DFT results

Cd2SeTe (space group P3m1, No. 156), bismuth-on-cadmium substitution (next to 1 Se and 3 Te), 1/16 substitution by HSE06 hybrid DFT (remark: doubtful) -> cell spin magnetic moment 0.500 μ_B, maximum spin magnetic moment on a single atom 0.175 μ_B